crystal, space group, case, theory, remark, result
MgScSe2I, I-4m2, +2.25% shear strain between [001] and [100], GGA-PBEsol, -, energy difference ΔE with respect to the unstrained lattice 0.492 meV per atom; shear stress 0.245 GPa
La₂NP, #166, +1% (0001) biaxial strain, GGA-PBE, -, energy difference ΔE with respect to the unstrained lattice 2.222 meV per atom; mean biaxial stress (tension positive) 1.582 GPa
clinocervantite (SbO₂), -, -3% [100] uniaxial strain, PET-OMAD-S+D3(BJ) (machine-learned potential), -, energy difference ΔE with respect to the unstrained lattice 8.286 meV per atom; σ_uniaxial (tensile > 0) -7.274 GPa
BiSeCl, Pnma, +2.25% shear strain between [010] and [001], MACE-MPA-0+D3(BJ) (machine-learned potential), -, energy difference ΔE with respect to the unstrained lattice 0.610 meV per atom; shear stress 0.318 GPa
Ba₃HfSn₂O₉, #123, "under uniaxial strain of +1% in the [110] direction, other dimensions fixed", PET-MAD-S 1.6 (machine-learned potential), -, energy difference ΔE with respect to the unstrained lattice 1.313 meV per atom; σ_uniaxial (tensile > 0) 2.863 GPa
ordered Sn₀.₂₅Si₀.₇₅O₂, #71, +3% (010) biaxial strain, GGA-PBE, -, energy difference ΔE with respect to the unstrained lattice 28.31 meV per atom; mean biaxial stress (tension positive) 15.57 GPa
MgCd2ZnO4, P3m1, "+2.4% biaxial strain in the (10-10) plane, other dimensions held", GGA-PBE, -, energy difference ΔE with respect to the unstrained lattice 11.74 meV per atom; mean biaxial stress (tension positive) 5.065 GPa
Hf₂PtNiSn₂, #160, +1.5% (0001) biaxial strain, GGA-PBEsol, -, energy difference ΔE with respect to the unstrained lattice 7.186 meV per atom; mean biaxial stress (tension positive) 3.910 GPa
ordered MoS₁.₅Se₀.₅, #156, -1.5% (0001) biaxial strain, PET-OMAD-S+D3(BJ) (machine-learned potential), -, energy difference ΔE with respect to the unstrained lattice 7.111 meV per atom; mean biaxial stress (tension positive) -4.554 GPa
Ta₃Nb₄N₇, #139, -2% (001) biaxial strain, MACE-MPA-0 (machine-learned potential), -, energy difference ΔE with respect to the unstrained lattice 13.82 meV per atom; mean biaxial stress (tension positive) -10.57 GPa
zinc-blende GaAs, F-43m, +3% shear strain between [110] and [001], GFN1-xTB (tight binding), -, energy difference ΔE with respect to the unstrained lattice 2.302 meV per atom; shear stress 1.063 GPa
TaNbAsP, #8, +0.75% [010] uniaxial strain, PET-OMAD-S (machine-learned potential), -, energy difference ΔE with respect to the unstrained lattice 0.589 meV per atom; σ_uniaxial (tensile > 0) 1.481 GPa
ordered PbS₀.₅Se₀.₅, #166, +1.5% (0001) biaxial strain, GGA-PBE, -, energy difference ΔE with respect to the unstrained lattice 3.035 meV per atom; mean biaxial stress (tension positive) 1.093 GPa
Cs₂Au₂Br₃Cl₃, #42, -3.6% (100) biaxial strain, GGA-PBE, doubtful, energy difference ΔE with respect to the unstrained lattice 7.106 meV per atom
tetrataenite (NiFe), -, -1.5% [001] uniaxial strain, CHGNet 0.3.0 (machine-learned potential), -, energy difference ΔE with respect to the unstrained lattice 0.281 meV per atom; σ_uniaxial (tensile > 0) -0.498 GPa
2H-ZnS, -, applied [112̄0]–[11̄00] shear of +3.6%, Stillinger-Weber (force field), -, energy difference ΔE with respect to the unstrained lattice 1.892 meV per atom; shear stress 0.914 GPa
rock-salt AgCl, #225, +1.5% (110) biaxial strain, GGA-PBE, -, energy difference ΔE with respect to the unstrained lattice 0.701 meV per atom; mean biaxial stress (tension positive) 0.498 GPa
SnSi2O6, C2, +1.6% biaxial strain in the (001) plane, rigid-ion Morse (force field), -, energy difference ΔE with respect to the unstrained lattice 1.343 meV per atom; mean biaxial stress (tension positive) 0.905 GPa
YSc₄N₅, #12, -2% (001) biaxial strain, DFT-LDA, -, energy difference ΔE with respect to the unstrained lattice 14.20 meV per atom; mean biaxial stress (tension positive) -10.32 GPa
ordered Si₀.₅Ge₀.₅, #160, -1% (112̄0) biaxial strain, Tersoff (force field), -, energy difference ΔE with respect to the unstrained lattice 2.535 meV per atom; mean biaxial stress (tension positive) -1.948 GPa
Zr₃Si₃N₈, #174, -0.8% (0001) biaxial strain, GGA-PBE, -, energy difference ΔE with respect to the unstrained lattice 1.785 meV per atom; mean biaxial stress (tension positive) -2.172 GPa
BaPbTi₂O₆, #123, -1% (110) biaxial strain, MACE-MPA-0+D3(BJ) (machine-learned potential), -, energy difference ΔE with respect to the unstrained lattice 2.881 meV per atom; mean biaxial stress (tension positive) -3.726 GPa
P-AuBr, -, +0.8% (001) biaxial strain, rev-vdW-DF2, -, energy difference ΔE with respect to the unstrained lattice 0.400 meV per atom; mean biaxial stress (tension positive) 0.281 GPa
WTiO4, Cmmm, -4.5% biaxial strain in the (100) plane, SevenNet-0 (machine-learned potential), doubtful: it relaxed to a cell whose proportions differ from the given one's by over 8%, energy difference ΔE with respect to the unstrained lattice 73.48 meV per atom; mean biaxial stress (tension positive) -25.74 GPa